DFT results

MgHf₄InN₂ (P6̄m2), V_N×, 32-atom cell | DFT-HSE06 | DOS near EF (about ±0.4 eV) 0.410 states/eV per atom
Co2Ag2Cu3 (Cm), Au substituting for Ag (next to 4 Ag, 5 Co and 3 Cu), 1 in 10 | DFT-r2SCAN | DOS near EF (about ±0.4 eV) 0.519 states/eV per atom | spin polarization near the Fermi level -50.59 % | total spin moment ms of the cell 18.44 μ_B | largest on-site spin moment 1.985 μ_B
Pd₄Ag₅Sn₃ (P3m1) | HSE12 | DOS near EF (about ±0.4 eV) 0.267 states/eV per atom
La₆Bi₂AsTe₃ (P1̄) | DFT-r2SCAN | DOS near EF (about ±0.4 eV) 0.449 states/eV per atom
Ba₂AgAuAs₂ (P6̄m2) | DFT-r2SCAN | DOS near EF (about ±0.4 eV) 0.054 states/eV per atom
Hf₆CoGa₂ (P6̄2m) | optPBE-vdW | DOS near EF (about ±0.4 eV) 1.017 states/eV per atom
Ba₂MgZnGe₂ (C2/m) | EV93 | DOS near EF (about ±0.4 eV) 0.280 states/eV per atom
Yb₂Pd₂In (P4/mbm), Mg_In, 1 in 6 | DFT-r2SCAN (remark: doubtful: the average over energy may be far from the value at the Fermi level itself, and can even change the other way) | DOS near EF (about ±0.4 eV) 5.154 states/eV per atom